bare Ta(110), Cl atom (in AlCl2; bonded to Al) of the adsorbed product of the step AlCl3 → AlCl2* + Cl*, coverage 0.81 per nm² by PBEsol ΔSCF on r2SCAN+rVV10 geometries (remark: not checked against measurements; the product may have lower forms; a charge-transfer final state, so the main line may lie higher) → core-level Cl 2p3/2 binding-energy shift (relative to Cl bonded to Al in gaseous AlCl3, after adding the adsorbate-free surface's work function) -2.79 eV
bare TiN(100), Cl atom (in Cl2Si; bonded to Si, and to Ti of the surface; one of 2 alike) of the adsorbed product of the step SiCl3* → SiCl2* + Cl* (earlier: Si2Cl6 dissociates at its bond to SiCl3; SiCl3 = trichlorosilyl), coverage 0.86 per nm² by RPBE ΔSCF on r2SCAN+rVV10 geometries (remark: not checked against measurements; the program warned about the relaxation's electronic state; the product may have lower forms) → core-level Cl 2p3/2 binding-energy shift (relative to Cl bonded to Si in gaseous Si2Cl6, after adding the adsorbate-free surface's work function) -3.97 eV
amorphous HfO2 with a surface OH density of 6.7 nm⁻², Cl atom (bonded to Si, and to Hf of the surface; one of 2 alike) of intact adsorbed SiMeCl3, coverage 0.84 per nm² by HSE06 ΔSCF on r2SCAN+rVV10 geometries (remark: not checked against measurements; one small patch, and a learned potential made the glass; at best metastable, as a reacted form is lower; a bond of the surface opens) → core-level Cl 2p3/2 binding-energy shift (relative to Cl bonded to Si in gaseous SiMeCl3) -2.89 eV
Ir(111), with a quarter layer of O in fcc hollows (2×2), Cl atom (bonded to Ir of the surface) of reacted NbCl5 (split into Cl4Nb (on Ir and O) and Cl (on Ir)), coverage 0.98 per nm² by PBEsol ΔSCF on r2SCAN+rVV10 geometries (remark: not checked against measurements; other products may be lower) → core-level Cl 2p3/2 binding-energy shift (relative to Cl bonded to Nb in gaseous NbCl5, a mean over 5 such atoms, after adding the adsorbate-free surface's work function) -3.14 eV
bare Pt(111), Cl atom (in Cl3W; bonded to W; one of 3 alike) of the adsorbed product of the step WCl4* → WCl3* + Cl* (earlier: WCl5 dissociates at its bond to Cl), coverage 0.94 per nm² by r2SCAN ΔSCF on r2SCAN+rVV10 geometries (remark: not checked against measurements; the program warned about the relaxation's electronic state; the product may have lower forms) → core-level Cl 2p3/2 binding-energy shift (relative to Cl bonded to H in gaseous HCl, after adding the adsorbate-free surface's work function) -3.37 eV, initial-state part of the Cl 2p3/2 shift (relative to Cl bonded to H in gaseous HCl, after adding the adsorbate-free surface's work function) 0.88 eV, final-state (screening) part of the Cl 2p3/2 shift (relative to Cl bonded to H in gaseous HCl, after adding the adsorbate-free surface's work function) -4.25 eV
fluorinated wurtzite ZnO(10-10), with 11.9 F per nm², Cl atom (bonded to 2 Zn of the surface) of reacted SiH2Cl2 (split into ClFH2Si (with F from the slab, with no bond to the surface) and Cl (on Zn)), coverage 0.75 per nm² by PBEsol ΔSCF on r2SCAN+rVV10 geometries (remark: not checked against measurements; the surface is metastable, as it has a lower form; other products may be lower) → core-level Cl 2p3/2 binding-energy shift (relative to Cl bonded to Si in gaseous SiH2Cl2) -1.12 eV
OH-terminated anatase TiO2(001) (4.7 terminal OH nm⁻²), Cl atom (bonded to Mo, and to Ti of the surface) of intact adsorbed MoO2Cl2, coverage 0.78 per nm² by HSE06 ΔSCF on r2SCAN+rVV10 geometries (remark: not checked against measurements; the real surface's full reconstruction is left out) → core-level Cl 2p3/2 binding-energy shift (relative to Cl bonded to Mo in gaseous MoO2Cl2) -1.81 eV
uncovered (111) face of CoSi2 with a terminal silicon–cobalt–silicon trilayer, Cl atom (in Cl3Ta; bonded to Ta) of reacted TaCl5 (split into Cl3Ta (on Co and Si), Cl (on Si) and Cl (on Co and Si)), coverage 0.91 per nm² by PBEsol ΔSCF on r2SCAN+rVV10 geometries (remark: not checked against measurements; other products may be lower) → core-level Cl 2p3/2 binding-energy shift (relative to Cl bonded to Ta in gaseous TaCl5, a mean over 5 such atoms, after adding the adsorbate-free surface's work function) -2.66 eV